DFT results

At the HSE06 hybrid DFT level, H interstitial near the o-Hf₀.₅Zr₀.₅O₂(100)/a-Al₂O₃ interface (0.2 Å deep on the o-Hf₀.₅Zr₀.₅O₂ side of interface 2, +1 charge state bonded to 1 O, -1 charge state bonded to 1 Al) (remark: one site in one model; a metastable level; the H stays a proton, with its electrons on the stack's own atoms; this method missed its lab check) shows a trap energy above the o-Hf₀.₅Zr₀.₅O₂ valence band maximum, +1/0 transition of 5.05 eV, a thermodynamic (+1/0) charge-state transition level below the CB minimum of orthorhombic-phase Hf₀.₅Zr₀.₅O₂ of 0.52 eV, a (+1/0) charge transition level above the a-Al₂O₃ VBM of 4.57 eV and an E_CBM(a-Al₂O₃) − ε(+1/0) of 0.87 eV.

At the HISS level, Zr on Si's site near the interface of orthorhombic Hf0.5Zr0.5O2(100) on amorphous SiO2 (1.1 Å into the amorphous SiO2 from interface 1, at a site bonded to 4 O) (remark: one site in one model; the same calculation in HSE06 missed its lab check) shows a trap energy above the o-Hf₀.₅Zr₀.₅O₂ valence band maximum, 0/-1 transition of 6.24 eV.